Computed values

Q: What does RPBE on rescaled r2SCAN geometries give for a freestanding 1.17 nm thick membrane with (10-10) surface orientation, made of Ru (ruthenium metal) [P63/mmc, no. 194] (thickness 10 atomic layers, two Ru-terminated surfaces, each cut 0.78 Å above the underlying layer, T = 300 K, I ∥ [0001]) (remark: not checked against measurements; functionals differ widely on its moments)?
A: The ballistic electrical conductance per unit width with a rigid -0.2 eV shift of the Fermi level is 16.1 G₀/nm, the ballistic electrical conductance per unit width with a rigid -0.1 eV shift of the Fermi level is 17.0 G₀/nm, the ballistic electrical conductance per unit width with a rigid +0.1 eV shift of the Fermi level is 15.7 G₀/nm and the ballistic electrical conductance per unit width with a rigid +0.2 eV shift of the Fermi level is 16.8 G₀/nm.

Task: estimate the PBEsol on rescaled r2SCAN geometries result for a freestanding 1.71 nm thick membrane with (100) surface orientation, made of PtAl [P213, no. 198] (14 atomic layers, both surfaces Al/Pt-terminated and cut 0.92 Å above the next Al/Pt plane, T = 300 K, transport along the higher-conductivity in-plane <100> direction) (remark: not checked against measurements).
Answer: ballistic electrical conductance per unit width with a rigid -0.2 eV shift of the Fermi level 5.43 G₀/nm, ballistic electrical conductance per unit width with a rigid -0.1 eV shift of the Fermi level 4.51 G₀/nm, ballistic electrical conductance per unit width with a rigid +0.1 eV shift of the Fermi level 5.76 G₀/nm and ballistic electrical conductance per unit width with a rigid +0.2 eV shift of the Fermi level 6.21 G₀/nm

Q: What does PBEsol on rescaled r2SCAN geometries give for a freestanding 0.68 nm thick membrane with (110) surface orientation, made of Ir (iridium) [Fm-3m, no. 225] (slab of 5 atomic layers, ordered O adlayer (9.5 atoms/nm²) on the top surface, 300 K, transport along [001]) (remark: not checked against measurements)?
A: The Sharvin conductance per unit width is 6.47 G₀/nm, the area-specific ballistic conductance G_bal/A is 0.740 ×10¹⁵ S/m², the conductance per unit cross section relative to bulk in the ballistic limit is 0.359 and the conductivity ratio σ/σ_bulk assuming equal, constant relaxation times is 0.151.

Q: What does RPBE on rescaled r2SCAN geometries give for a freestanding 1.21 nm thick membrane with (100) surface orientation, made of NbAs (niobium arsenide) [I41md, no. 109] (7 atomic layers thick, [001] transport direction, T = 300 K) (remark: not checked against measurements; functionals differ widely on its moments; very sensitive to the Fermi level)?
A: The ballistic electrical conductance per unit width with a rigid -0.2 eV shift of the Fermi level is 2.44 G₀/nm, the ballistic electrical conductance per unit width with a rigid -0.1 eV shift of the Fermi level is 2.67 G₀/nm, the ballistic electrical conductance per unit width with a rigid +0.1 eV shift of the Fermi level is 1.68 G₀/nm and the ballistic electrical conductance per unit width with a rigid +0.2 eV shift of the Fermi level is 2.13 G₀/nm.

Task: estimate the RPBE on rescaled r2SCAN geometries result for a freestanding 1.04 nm thick membrane with (100) surface orientation, made of RuAl (ruthenium aluminide) [Pm-3m, no. 221] (conduction along [011] at 300 K, ordered array of 5.6 oxygen adatoms per nm² on the upper face of 7 atomic layers ending in aluminum on both sides) (remark: not checked against measurements).
Answer: Sharvin conductance per unit width 9.36 G₀/nm, area-specific ballistic conductance G_bal/A 0.686 ×10¹⁵ S/m², conductance per unit cross section relative to bulk in the ballistic limit 0.517, conductivity ratio σ/σ_bulk assuming equal, constant relaxation times 0.474 and ballistic conductance ratio G/G_clean (same crystallographic direction) 0.952

Q: What does PBEsol + non-self-consistent spin-orbit coupling on rescaled r2SCAN geometries give for a freestanding 0.44 nm thick membrane with (111) surface orientation, made of Rh (metallic rhodium) [Fm-3m, no. 225] (2 atomic layers thick, [10-1] transport direction, T = 300 K) (remark: not checked against measurements; the relaxation wasn't fully converged)?
A: The Sharvin conductance per unit width is 11.8 G₀/nm, the area-specific ballistic conductance G_bal/A is 2.09 ×10¹⁵ S/m², the conductance per unit cross section relative to bulk in the ballistic limit is 0.916 and the conductivity ratio σ/σ_bulk assuming equal, constant relaxation times is 0.671.

Task: estimate the RPBE on rescaled r2SCAN geometries result for a freestanding 0.79 nm thick membrane with (001) surface orientation, made of Mo2N (dimolybdenum nitride) [I41/amd, no. 141] (12 atomic layers, 300 K, current along the less conductive in-plane <100> axis) (remark: not checked against measurements).
Answer: ballistic electrical conductance per unit width with a rigid -0.2 eV shift of the Fermi level 6.71 G₀/nm, ballistic electrical conductance per unit width with a rigid -0.1 eV shift of the Fermi level 5.51 G₀/nm, ballistic electrical conductance per unit width with a rigid +0.1 eV shift of the Fermi level 4.37 G₀/nm and ballistic electrical conductance per unit width with a rigid +0.2 eV shift of the Fermi level 5.13 G₀/nm

Q: What does r2SCAN on rescaled PBEsol geometries give for a freestanding 1.21 nm thick membrane with (100) surface orientation, made of Co (cobalt) [Fm-3m, no. 225] (7 atomic layers thick, [011] transport direction, T = 300 K) (remark: not checked against measurements)?
A: The ballistic electrical conductance per unit width with a rigid -0.2 eV shift of the Fermi level is 19.5 G₀/nm, the ballistic electrical conductance per unit width with a rigid -0.1 eV shift of the Fermi level is 19.4 G₀/nm, the ballistic electrical conductance per unit width with a rigid +0.1 eV shift of the Fermi level is 21.0 G₀/nm and the ballistic electrical conductance per unit width with a rigid +0.2 eV shift of the Fermi level is 21.5 G₀/nm.

Task: estimate the PBEsol on rescaled r2SCAN geometries result for a freestanding 0.71 nm thick membrane with (100) surface orientation, made of CoSi2 (cobalt disilicide) [Fm-3m, no. 225] (5 atomic planes, both outermost planes Si, [011] transport at 300 K) (remark: not checked against measurements).
Answer: ballistic electrical conductance per unit width with a rigid -0.2 eV shift of the Fermi level 8.07 G₀/nm, ballistic electrical conductance per unit width with a rigid -0.1 eV shift of the Fermi level 7.37 G₀/nm, ballistic electrical conductance per unit width with a rigid +0.1 eV shift of the Fermi level 6.46 G₀/nm and ballistic electrical conductance per unit width with a rigid +0.2 eV shift of the Fermi level 6.80 G₀/nm

Q: What does RPBE on rescaled r2SCAN geometries give for a freestanding 2.83 nm thick membrane with (110) surface orientation, made of CuAl2 (copper dialuminide) [I4/mcm, no. 140] ([001] transport at 300 K, 27 atomic layers, two Al-terminated surfaces with an as-cut outer Al–Cu interlayer distance of 0.77 Å) (remark: not checked against measurements)?
A: The ballistic electrical conductance per unit width with a rigid -0.2 eV shift of the Fermi level is 34.4 G₀/nm, the ballistic electrical conductance per unit width with a rigid -0.1 eV shift of the Fermi level is 36.3 G₀/nm, the ballistic electrical conductance per unit width with a rigid +0.1 eV shift of the Fermi level is 36.2 G₀/nm and the ballistic electrical conductance per unit width with a rigid +0.2 eV shift of the Fermi level is 35.0 G₀/nm.

Q: What does r²SCAN give for a freestanding 1.06 nm thick membrane with (110) surface orientation, made of IrAl [Pm-3m, no. 221] (5 atomic layers thick, [1-10] transport direction, T = 300 K) (remark: not checked against measurements)?
A: The ballistic electrical conductance per unit width with a rigid -0.2 eV shift of the Fermi level is 7.21 G₀/nm, the ballistic electrical conductance per unit width with a rigid -0.1 eV shift of the Fermi level is 7.12 G₀/nm, the ballistic electrical conductance per unit width with a rigid +0.1 eV shift of the Fermi level is 6.90 G₀/nm and the ballistic electrical conductance per unit width with a rigid +0.2 eV shift of the Fermi level is 6.18 G₀/nm.

Task: estimate the PBEsol on rescaled r2SCAN geometries result for a freestanding 0.44 nm thick membrane with (11-20) surface orientation, made of TaN (tantalum mononitride) [P-6m2, no. 187] (3 atomic layers thick, [0001] transport direction, T = 300 K) (remark: not checked against measurements).
Answer: Sharvin conductance per unit width 6.01 G₀/nm, area-specific ballistic conductance G_bal/A 1.06 ×10¹⁵ S/m², conductance per unit cross section relative to bulk in the ballistic limit 33.2, conductivity ratio σ/σ_bulk assuming equal, constant relaxation times 43.6 and relative contribution of the majority spin channel to the total ballistic conductance 56 %